Calculated properties

With transition-state theory on optB88-vdW//r2SCAN+rVV10, we obtain for the reaction HfCl4 → HfCl3* + Cl* at a full inhibitor layer of ethanol (bound by EtOH → C2H5O* + ½ H2; 5.7 per nm²) on bare Ru(0001) (1.57 nm² cell, gas at 10 Pa) (remark: not checked against measurements; a higher saddle may lie on the way; from a constrained structure, not a true saddle; the inhibitors move aside, over an unknown barrier; the top may be a constrained point on the way into the layer; with estimated vibrations) a log10 k_fwd (k_fwd in s⁻¹, adsorbed reactant) at 250 °C of 6.7.
Calculations on the reaction [C4H9S]* + MoO2(acac)2 → acac* + [C4H9S]MoO2(acac) (MoO2(acac)2 = bis(acetylacetonato)dioxomolybdenum) at a full inhibitor layer of butanethiol (bound by BuSH → C4H9S* + ½ H2; 5.6 per nm²) on clean (100) surface of TiN (1.78 nm² cell, gas at 10 Pa) with transition-state theory on optB88-vdW//r2SCAN+rVV10 (remark: not checked against measurements; from a constrained structure, not a true saddle; its electronic state is in doubt; the reference layer relaxed to a lower form; with estimated vibrations) yield a log10 k_fwd (k_fwd in s⁻¹, adsorbed reactant) at 250 °C of -55.4.
With transition-state theory on optB88-vdW//r2SCAN+rVV10, we obtain for the reaction Mo(CO)6 → Mo(CO)5* + CO* at a full inhibitor layer of C6H6 (bound by C6H6 → C6H5* + ½ H2; 2.6 per nm²) on bare Mo(110) (1.54 nm² cell, gas at 10 Pa) (remark: not checked against measurements; from a constrained structure, not a true saddle; the inhibitors move aside, over an unknown barrier; the rate leaves out the wait in a deeper state, so may be far too fast; the top is only an upper limit; the top may be a constrained point on the way into the layer; with estimated vibrations) a log10 k_fwd (k_fwd in s⁻¹, adsorbed reactant) at 250 °C of 4.1.
Calculations on the reaction AlCl3 → AlCl2* + Cl* at a full inhibitor layer of butanethiol (bound by BuSH → C4H9S* + ½ H2; 6.1 per nm²), less one molecule per cell, on bare W(110) surface (1.48 nm² cell, gas at 10 Pa) with transition-state theory on rev-vdW-DF2//r2SCAN+rVV10 (remark: not checked against measurements; from a constrained structure, not a true saddle; the inhibitors move aside, over an unknown barrier; the rate leaves out the wait in a deeper state, so may be far too fast; the reference layer relaxed to a lower form; the top may be a constrained point on the way into the layer; with estimated vibrations) yield a log10 k_fwd (k_fwd in s⁻¹, adsorbed reactant) at 250 °C of 3.0.